Simulation summary

compound; symmetry; theory; remark; result
tetragonal ScZrFeNi; P4mm; DFT (r2SCAN); -; "Ni quadrupolar coupling magnitude 4.88 MHz; highest ν_NQR(Ni) 2.44 MHz"
Ba2PaAs3; C2/m; r2SCAN+rVV10; -; "⟨q_Bader⟩(Ba) 1.32 e; ⟨q_Bader⟩(Pa) 1.92 e; ⟨q_Bader⟩(As) -1.52 e"
orthorhombic La2AgAl5; Cmcm; DFT (r2SCAN); metallic, and in good metals electrons carry most of the heat; "Pugh's ratio B/G 1.93; compressional wave velocity 4.97 km s⁻¹; transverse speed of sound 2.75 km s⁻¹; Debye-averaged speed of sound 3.07 km s⁻¹; T_Debye 324 K; minimum lattice thermal conductivity 0.73 W/(m K)"
triclinic Ni8RuPt2; P-1; r2SCAN + spin-orbit coupling; -; "magnetocrystalline anisotropy coefficient 0.50 MJ/m³; E_MCA 0.045 meV per magnetic atom; anisotropy field B_a 1.6 T; magnetic hardness parameter κ 1.02; upper limit of the energy product 118 kJ/m³; spin magnetization 0.77 T"
tetragonal Mg30CoCrO32; P4/mmm; r2SCAN+U; -; "energy separation to the next valence band of the same spin 0.00 eV; separation of the valence-band edges of the two spin channels 0.78 eV"
monoclinic Ba2Cu2NpS5; C2/m; DFT (r2SCAN); -; cell volume per atom 23.4 A^3/atom
Rb3PaNp2S6; C2/m; r2SCAN+rVV10; -; "shortest Pa–S bond length 2.77 Å; shortest Np–S bond length 2.83 Å; shortest Rb–S bond length 3.29 Å"
monoclinic La2Co2SnGeC; Cm; DFT (r2SCAN); -; "⟨q_Bader⟩(La) 1.53 e; ⟨q_Bader⟩(Co) -0.29 e; ⟨q_Bader⟩(Sn) -0.59 e; ⟨q_Bader⟩(Ge) -0.71 e; ⟨q_Bader⟩(C) -1.18 e"
tetragonal ordered Hf0.5Zr2.5In2; P4/mmm; DFT (r2SCAN); -; "Hf 5d orbital occupancy per atom 2.9; occupied Hf 5d band center relative to the Fermi level -1.49 eV; Zr 4d orbital occupancy per atom 3.1; occupied Zr 4d band center relative to the Fermi level -1.52 eV; In 5s orbital occupancy per atom 1.1; occupied In 5s band center relative to the Fermi level -6.13 eV"
trigonal Ti8Ga2C3N3; P-3m1; DFT (r2SCAN); -; "CIELAB lightness L* 79; CIE a* 2; b* coordinate in CIELAB colour space 8; colour coordinate C* (CIELAB) 8"
monoclinic Sr5PbO6; C2/m; r2SCAN shifted to the HSE06 gap + spin-orbit coupling; -; "static refractive index n(0) 2.05; high-frequency dielectric constant ε_∞ 4.20; index of refraction at 589 nm 2.13; optical anisotropy Δn in the long-wavelength limit 0.003; birefringence Δn at 589 nm 0.005; Abbe coefficient 17"
RbCr4TiSe8; C2/m; DFT (r2SCAN); -; "average Bader volume of Rb 27.9 Å³; average Bader volume of Cr 10.8 Å³; average Bader volume of Ti 10.1 Å³; average Bader volume of Se 28.7 Å³"